OSc3Tl (Pm-3m, cubic) was studied in hybrid DFT (HSE06), where its density of states within about 0.2 eV of the Fermi level equals 0.460 states/eV per atom.

Te3V (Cmcm, orthorhombic) (under an applied pressure of 0.5 GPa) was studied in r2SCAN+D3(BJ), where its volume equals 24.3 Å³/atom.

Sc3Ga2Al3P8 (Cmm2) was studied in DFT (r2SCAN), where its hole mass (harmonic mean over directions) equals 1.413 m_e.

As4Rb4TiZr (I222, orthorhombic) was studied in PET-OMat-S (machine-learned potential) (remark: without LO-TO splitting), where its top optical phonon equals 318 cm-1.

Sr2Cu2GaGe3 (Amm2) was studied in OFR2, where its density of states within about 0.2 eV of the Fermi level equals 0.408 states/eV per atom.

Within hybrid DFT (HSE06), CsAuO (Cmcm) is found to have a calculated smallest direct gap of 2.889 eV.

Within SevenNet-0 (machine-learned potential), Co2AgCu2 (R-3m) is found to have a volume of 12.9 Å³/atom.

C2N2Nb3W (P3m1, trigonal) was studied in vdW-DF3-opt2, where its energy of formation equals -0.77 eV/atom.

Within MACE-MPA-0 (machine-learned potential), Au4Se5Te (I4/m, tetragonal) (remark: without LO-TO splitting) is found to have a top optical phonon of 148 cm-1.

OSr2Te (P4/nmm, tetragonal) (under an applied pressure of 2 GPa) was studied in DFT (PBEsol), where its onset of strong absorption (10 per μm) equals 2.972 eV, its reflectance at 589 nm equals 21.31 %, its refractive index at 589 nm equals 2.715, its extinction coefficient at 589 nm equals 0.035, its refractive index at 193 nm equals 1.749 and its extinction coefficient at 193 nm equals 1.763.

Within rigid-ion Morse (force field), inverse spinel Mg2O4Ti (Imma, orthorhombic) is found to have a volume of 11.0 Å³/atom.

C8H10N2 (P2_1/c, monoclinic) (under an applied pressure of 2 GPa) was studied in r2SCAN+D3(BJ) (remark: doubtful), where its mean electron mass equals 1.58 m_e.

Within hybrid DFT (HSE06), CoRuSi2Ti2 (R3m, rhombohedral) is found to have an energy of formation of -0.31 eV/atom.

Within hybrid DFT (HSE06), Fe2InTi (P4/mmm, tetragonal) (up-up-down-down spin configuration) is found to have a net moment of 0.00 μB/atom.

Within mBEEF, GaVO4 (Pnc2) (on the lattice of GaNbO4) is found to have a calculated smallest direct gap of 2.081 eV.

Within DD-r2SCANH, BiO6Pb2Sc (Fm-3m, cubic) (in the unit cell of Ba2ScBiO6) is found to have a calculated smallest direct gap of 3.615 eV.

Co3Si2 (P4/mmm, tetragonal) was studied in DFT (PBEsol), where its density of states within about 0.2 eV of the Fermi level equals 0.759 states/eV per atom, its spin polarisation near the Fermi level equals -37.33 % and its largest spin moment on one atom equals 1.743 μB.

Within DFT (PBEsol), BiCd2O6Sb (R-3, rhombohedral) (remark: doubtful) is found to have a mean electron mass of 0.72 m_e.

Mg3Se2SnTe2 (P4/mmm, tetragonal) was studied in AM05 (remark: doubtful: it includes the strain energy of another functional's geometry), where its energy of formation equals -0.80 eV/atom.

Within MS1, Ge2Ir2Mg (Pmmn, orthorhombic) (remark: doubtful: it includes the strain energy of another functional's geometry) is found to have an energy of formation of -0.36 eV/atom.

Within DFT (r2SCAN), FeSi2 (Fm-3m) (+4.5% shear strain between [110] and [001]) is found to have a density of states within about 0.2 eV of the Fermi level of 0.818 states/eV per atom, a mean Fermi velocity of 4.219 10⁵ m/s, an energy relative to the unstrained cell of 3.669 meV/atom and a shear stress of 2.025 GPa.

Within optB88-vdW, Bi2InSe4 (R-3m, rhombohedral) is found to have an elastic constant C33 of 43.59 GPa, an elastic constant C44 of 21.00 GPa and a Poisson's ratio (Hill average) of 0.317.

Within rVV10, InSbSe4 (P-1, triclinic) is found to have a density of 5.563 g/cm³, a mean distance to the nearest neighbour of 2.639 Å, a lattice constant a of 8.434 Å, a lattice constant b of 9.431 Å and a lattice constant c of 9.846 Å.

FeGe2ScZr (C2/m, monoclinic) was studied in AM05 (remark: doubtful: it includes the strain energy of another functional's geometry), where its energy of formation equals -0.75 eV/atom.